Calculated properties

Q: What does r²SCAN give for antifluorite Li2O (300 K)?
A: The median phonon MFP for thermal transport is 11 nm, the median group speed of heat-conducting phonon modes is 5.7 km s⁻¹ and the median heat-carrier lifetime is 1.9 ps.

Q: What does r²SCAN give for FeAl3Si2 [Pbcn] (at 300 K)?
A: The median phonon MFP for thermal transport is 39 nm, the median group speed of heat-conducting phonon modes is 4.4 km s⁻¹ and the median heat-carrier lifetime is 7.5 ps.

Task: estimate the r²SCAN result for LaGeSbO6 [P312] (600 K).
Answer: median phonon MFP for thermal transport 13 nm, median group speed of heat-conducting phonon modes 3.0 km s⁻¹ and median heat-carrier lifetime 4.4 ps

Task: estimate the r²SCAN+U result for Mg2FeAsO6 [R3] (300 K).
Answer: median phonon MFP for thermal transport 49 nm, median group speed of heat-conducting phonon modes 4.5 km s⁻¹ and median heat-carrier lifetime 9.4 ps

Task: estimate the r²SCAN+U result for Mn2InTaO6 [R3] (300 K).
Answer: median phonon MFP for thermal transport 60 nm, median group speed of heat-conducting phonon modes 3.0 km s⁻¹ and median heat-carrier lifetime 14 ps

Q: What does r²SCAN give for Ti4ON3 [Pm-3m] (600 K)?
A: The median phonon MFP for thermal transport is 71 nm, the median group speed of heat-conducting phonon modes is 4.7 km s⁻¹ and the median heat-carrier lifetime is 17 ps.

Task: estimate the r²SCAN+rVV10 result for vacancy-ordered double perovskite Cs2TeBr6 [Fm-3m] (at 300 K).
Answer: median phonon MFP for thermal transport 3.5 nm, median group speed of heat-conducting phonon modes 1.3 km s⁻¹ and median heat-carrier lifetime 3.0 ps

Q: What does r²SCAN+U give for orthorhombic La3Ni2O7 [Cmcm] (300 K)?
A: The median phonon MFP for thermal transport is 2.0 nm, the median group speed of heat-conducting phonon modes is 2.7 km s⁻¹ and the median heat-carrier lifetime is 1.0 ps.

Q: What does r²SCAN+U+rVV10 give for NiHfCl6 [P-31c] (at 600 K)?
A: The median phonon MFP for thermal transport is 11 nm, the median group speed of heat-conducting phonon modes is 1.9 km s⁻¹ and the median heat-carrier lifetime is 5.1 ps.

Task: estimate the r²SCAN+rVV10 result for Rb2HgSnTe4 [I-42m] (300 K).
Answer: median phonon MFP for thermal transport 15 nm, median group speed of heat-conducting phonon modes 1.2 km s⁻¹ and median heat-carrier lifetime 11 ps

Q: What does r²SCAN give for Gd2MoO3(SeO3)3 [P-1] (600 K)?
A: The median phonon MFP for thermal transport is 20 nm, the median group speed of heat-conducting phonon modes is 2.6 km s⁻¹ and the median heat-carrier lifetime is 6.7 ps.

Task: estimate the r²SCAN+U result for Ba2YFeO5 [P21/c] (at 300 K).
Answer: median phonon MFP for thermal transport 45 nm, median group speed of heat-conducting phonon modes 2.5 km s⁻¹ and median heat-carrier lifetime 14 ps

Q: What does r²SCAN give for BaWO4-II (600 K)?
A: The median phonon MFP for thermal transport is 3.2 nm, the median group speed of heat-conducting phonon modes is 1.7 km s⁻¹ and the median heat-carrier lifetime is 1.8 ps.

Q: What does r²SCAN+U give for MnPdAsO6 [C2/c] (at 600 K)?
A: The median phonon MFP for thermal transport is 17 nm, the median group speed of heat-conducting phonon modes is 3.7 km s⁻¹ and the median heat-carrier lifetime is 4.1 ps.

Task: estimate the r²SCAN result for Ca2PtAlO6 [P2_1/c] (600 K).
Answer: median phonon MFP for thermal transport 22 nm, median group speed of heat-conducting phonon modes 3.6 km s⁻¹ and median heat-carrier lifetime 5.4 ps

Task: estimate the r²SCAN+rVV10 result for AlPoBr [P2_1/c] (300 K).
Answer: median phonon MFP for thermal transport 15 nm, median group speed of heat-conducting phonon modes 1.3 km s⁻¹ and median heat-carrier lifetime 11 ps

Q: What does r²SCAN+rVV10 give for defect chalcopyrite CdAl2Se4 [I-4] (300 K)?
A: The median phonon MFP for thermal transport is 94 nm, the median group speed of heat-conducting phonon modes is 2.1 km s⁻¹ and the median heat-carrier lifetime is 37 ps.

Task: estimate the r²SCAN+rVV10 result for CaIn2P2 [R-3m] (600 K).
Answer: median phonon MFP for thermal transport 40 nm, median group speed of heat-conducting phonon modes 2.5 km s⁻¹ and median heat-carrier lifetime 14 ps

Q: What does r²SCAN give for CoAuS2 [P63/mmc] (at 600 K)?
A: The median phonon MFP for thermal transport is 35 nm, the median group speed of heat-conducting phonon modes is 3.3 km s⁻¹ and the median heat-carrier lifetime is 9.7 ps.

Q: What does r²SCAN+rVV10 give for BaCaMgP2 [Cmc2_1] (600 K)?
A: The median phonon MFP for thermal transport is 15 nm, the median group speed of heat-conducting phonon modes is 2.5 km s⁻¹ and the median heat-carrier lifetime is 6.1 ps.

Task: estimate the r²SCAN result for verneite (Na2Ca3Al2F14) (300 K).
Answer: median phonon MFP for thermal transport 7.0 nm, median group speed of heat-conducting phonon modes 2.8 km s⁻¹ and median heat-carrier lifetime 2.3 ps

Task: estimate the r²SCAN+rVV10 result for Al3AsSe3 [Cm] (at 600 K).
Answer: median phonon MFP for thermal transport 29 nm, median group speed of heat-conducting phonon modes 2.2 km s⁻¹ and median heat-carrier lifetime 13 ps

Task: estimate the r²SCAN+U result for MgFe2O5 [Cmcm] (at 300 K).
Answer: median phonon MFP for thermal transport 34 nm, median group speed of heat-conducting phonon modes 3.7 km s⁻¹ and median heat-carrier lifetime 6.7 ps

Q: What does r²SCAN give for NiFeS4 [P2_1/c] (300 K)?
A: The median phonon MFP for thermal transport is 46 nm, the median group speed of heat-conducting phonon modes is 3.9 km s⁻¹ and the median heat-carrier lifetime is 12 ps.